First-principles data

With r²SCAN+rVV10, we obtain for KBeF3 [Cmc21] an atomic volume of 14 Å³ per atom. Calculations on AgNbCl6 [C2] with r²SCAN+rVV10 yield a crystallographic density D_x of 3.34 g/cm3 and an E_coh of 3.56 eV atom⁻¹. With r²SCAN, with a core hole, we obtain for Au4Pb [I4/m] (element: Au) an average Au 4f7/2 core-electron binding energy (CEBE) in the core-hole approach of 84.01 eV and a largest Au 4f7/2 core-level shift between any two sites of 0.00 eV. Calculations on potassium nitrite [Cm] with r²SCAN yield an electronic dielectric constant of 2.11.